{"compound": "F-43m GaAs with [P_As] = 1.4×10²¹ cm⁻³ (6.25% of As sites)", "system": "periodic dopants in the neutral charge state, lattice vectors of the r2SCAN-relaxed undoped host, spin-orbit effects omitted", "method": "LAK on r2SCAN geometries", "remark": "not checked against measurements", "folding-corrected conduction band slope dE/dk relative to the undoped band's, at the energy one electron per dopant would fill up to": 0.99, "Bloch spectral weight of the unfolded CB where E_F would lie if each dopant donated one electron [%]": 99, "P character of the conduction band at the Fermi level corresponding to one electron per dopant [%]": 3.0, "projected weight of the undoped conduction band on the atom to be replaced, at the level one electron per dopant would reach [%]": 2.4}
{"compound": "chlorine-doped ZnSe (F-43m) with a dopant concentration of 3.4×10²⁰ atoms/cm³ (1.56% of the selenium replaced)", "system": "periodic dopants in the neutral charge state, lattice vectors of the r2SCAN-relaxed undoped host, spin-orbit effects omitted", "method": "r²SCAN", "remark": "not checked against measurements", "Fermi velocity relative to that of the undoped band, corrected for supercell zone folding": 0.98, "unfolded spectral weight at the Fermi wave vector k_F [%]": 94, "Cl band character at E_F [%]": 1.6, "replaced-atom character of the undoped band at the Fermi surface [%]": 0.9}
{"compound": "Br-doped InGaZnO4 (R3m, 1.56% of O sites, 7.7×10²⁰ cm⁻³)", "system": "layered host with Ga and Zn in separate planes, neutral periodic dopants, site surrounded by 1 Ga and 3 Zn, undoped r2SCAN lattice kept, no SOC", "method": "LAK on r2SCAN geometries", "remark": "not checked against measurements", "Fermi velocity relative to that of the undoped band, corrected for supercell zone folding": 1.01, "unfolded spectral weight at the Fermi wave vector k_F [%]": 98, "Br band character at E_F [%]": 0.8, "replaced-atom character of the undoped band at the Fermi surface [%]": 0.7}
{"compound": "F-43m BP with [Si_B] = 1.3×10²¹ cm⁻³ (3.12% of B sites)", "system": "periodic dopants in the neutral charge state, lattice vectors of the r2SCAN-relaxed undoped host, spin-orbit effects omitted", "method": "TASK on r2SCAN geometries", "remark": "not checked against measurements", "Fermi velocity relative to that of the undoped band, corrected for supercell zone folding": 0.98, "unfolded spectral weight at the Fermi wave vector k_F [%]": 97, "Si band character at E_F [%]": 3.4, "replaced-atom character of the undoped band at the Fermi surface [%]": 1.2}
{"compound": "boron-doped InSb (F-43m) with a dopant concentration of 4.5×10²⁰ atoms/cm³ (3.12% of the indium replaced)", "system": "ordered neutral dopants, r2SCAN+rVV10 lattice parameters of the pristine host, spin-orbit coupling neglected", "method": "TASK on r2SCAN geometries", "remark": "not checked against measurements", "folding-corrected conduction band slope dE/dk relative to the undoped band's, at the energy one electron per dopant would fill up to": 0.96, "Bloch spectral weight of the unfolded CB where E_F would lie if each dopant donated one electron [%]": 93, "B character of the conduction band at the Fermi level corresponding to one electron per dopant [%]": 3.7, "projected weight of the undoped conduction band on the atom to be replaced, at the level one electron per dopant would reach [%]": 1.5}
{"compound": "InAlP2 (P-4m2) with a substitutional Cd concentration of 6.8×10²⁰/cm³ (6.25% of In lattice sites)", "system": "ordered alloy, neutral dopants in a periodic supercell, undoped r2SCAN lattice parameters, without SOC", "method": "HSE06 on r2SCAN geometries", "remark": "not checked against measurements", "Fermi velocity relative to that of the undoped band, corrected for supercell zone folding": 1, "unfolded spectral weight at the Fermi wave vector k_F [%]": 85, "Cd band character at E_F [%]": 4.3, "replaced-atom character of the undoped band at the Fermi surface [%]": 1.1}
{"compound": "InGaZnO4:Ce (R3m, 11.1% substitution on the Zn site, [Ce] = 1.4×10²¹ cm⁻³)", "system": "crystalline, Ga and Zn in distinct layers, ordered neutral dopants, lattice constants fixed at pristine r2SCAN values, SOC neglected", "method": "LAK on r2SCAN geometries", "remark": "not checked against measurements", "Fermi velocity relative to that of the undoped band, corrected for supercell zone folding": 0.97, "unfolded spectral weight at the Fermi wave vector k_F [%]": 93, "Ce band character at E_F [%]": 3.2, "replaced-atom character of the undoped band at the Fermi surface [%]": 0.9}
{"compound": "wurtzite CdS (P6₃mc) containing 1.2×10²¹ cm⁻³ of Br on the S site (6.25% substitution)", "system": "ordered neutral dopants, r2SCAN+rVV10 lattice parameters of the pristine host, spin-orbit coupling neglected", "method": "r²SCAN", "remark": "not checked against measurements", "Fermi velocity relative to that of the undoped band, corrected for supercell zone folding": 0.99, "unfolded spectral weight at the Fermi wave vector k_F [%]": 96, "Br band character at E_F [%]": 3.1, "replaced-atom character of the undoped band at the Fermi surface [%]": 3.4}
{"compound": "c-SrTiO3:Si (Pm-3m) with Si_Ti on 12.5% of Ti sites, 2.1×10²¹ cm⁻³", "system": "periodic dopants in the neutral charge state, lattice vectors of the r2SCAN-relaxed undoped host, spin-orbit effects omitted", "method": "HSE06 on r2SCAN geometries", "remark": "not checked against measurements", "folding-corrected conduction band slope dE/dk relative to the undoped band's, at the energy one electron per dopant would fill up to": 0.94, "Bloch spectral weight of the unfolded CB where E_F would lie if each dopant donated one electron [%]": 89, "Si character of the conduction band at the Fermi level corresponding to one electron per dopant [%]": 0.2, "projected weight of the undoped conduction band on the atom to be replaced, at the level one electron per dopant would reach [%]": 12}
{"compound": "Lu-doped InGaZnO4 (R3m, 6.25% of Ga sites, 7.7×10²⁰ cm⁻³)", "system": "crystalline, Ga and Zn in distinct layers, ordered neutral dopants, lattice constants fixed at pristine r2SCAN values, SOC neglected", "method": "r²SCAN", "remark": "not checked against measurements", "folding-corrected conduction band slope dE/dk relative to the undoped band's, at the energy one electron per dopant would fill up to": 0.99, "Bloch spectral weight of the unfolded CB where E_F would lie if each dopant donated one electron [%]": 98, "Lu character of the conduction band at the Fermi level corresponding to one electron per dopant [%]": 0.6, "projected weight of the undoped conduction band on the atom to be replaced, at the level one electron per dopant would reach [%]": 1.0}
{"compound": "GaAlAs2 (P-4m2) with Zn on 6.25% of the Al sites (6.8×10²⁰ cm⁻³)", "system": "ordered alloy, periodic array of neutral dopants, at the undoped r2SCAN lattice, no spin-orbit coupling", "method": "r²SCAN", "remark": "not checked against measurements", "Fermi velocity relative to that of the undoped band, corrected for supercell zone folding": 0.99, "unfolded spectral weight at the Fermi wave vector k_F [%]": 92, "Zn band character at E_F [%]": 2.8, "replaced-atom character of the undoped band at the Fermi surface [%]": 0.5}
{"compound": "beryllium-doped AlP (F-43m) with a dopant concentration of 3.8×10²⁰ atoms/cm³ (1.56% of the aluminum replaced)", "system": "periodic dopants in the neutral charge state, lattice vectors of the r2SCAN-relaxed undoped host, spin-orbit effects omitted", "method": "TASK on r2SCAN geometries", "remark": "not checked against measurements", "Fermi velocity relative to that of the undoped band, corrected for supercell zone folding": 0.96, "unfolded spectral weight at the Fermi wave vector k_F [%]": 92, "Be band character at E_F [%]": 0.9, "replaced-atom character of the undoped band at the Fermi surface [%]": 0.2}
{"compound": "c-BN:Se (F-43m) with Se_N on 6.25% of N sites, 5.3×10²¹ cm⁻³", "system": "periodic dopants in the neutral charge state, lattice vectors of the r2SCAN-relaxed undoped host, spin-orbit effects omitted", "method": "TASK on r2SCAN geometries", "remark": "not checked against measurements", "Fermi velocity relative to that of the undoped band, corrected for supercell zone folding": 1, "unfolded spectral weight at the Fermi wave vector k_F [%]": 84, "Se band character at E_F [%]": 11, "replaced-atom character of the undoped band at the Fermi surface [%]": 2.1}
{"compound": "MgZnO2 (Pmc21) with Sb on 12.5% of the Mg sites (2.6×10²¹ cm⁻³)", "system": "ordered alloy, periodic array of neutral dopants, at the undoped r2SCAN lattice, site symmetry m, no spin-orbit coupling", "method": "TASK on r2SCAN geometries", "remark": "not checked against measurements; the host is distorted throughout the cell; another form is close in energy, and other methods may prefer it", "folding-corrected conduction band slope dE/dk relative to the undoped band's, at the energy one electron per dopant would fill up to": 0.53, "Bloch spectral weight of the unfolded CB where E_F would lie if each dopant donated one electron [%]": 64, "Sb character of the conduction band at the Fermi level corresponding to one electron per dopant [%]": 24, "projected weight of the undoped conduction band on the atom to be replaced, at the level one electron per dopant would reach [%]": 0.8}
{"compound": "F-43m InP with [Y_In] = 1.2×10²¹ cm⁻³ (6.25% of In sites)", "system": "ordered neutral dopants, r2SCAN+rVV10 lattice parameters of the pristine host, spin-orbit coupling neglected", "method": "HSE06 on r2SCAN geometries", "remark": "not checked against measurements", "folding-corrected conduction band slope dE/dk relative to the undoped band's, at the energy one electron per dopant would fill up to": 0.96, "Bloch spectral weight of the unfolded CB where E_F would lie if each dopant donated one electron [%]": 79, "Y character of the conduction band at the Fermi level corresponding to one electron per dopant [%]": 4.7, "projected weight of the undoped conduction band on the atom to be replaced, at the level one electron per dopant would reach [%]": 3.5}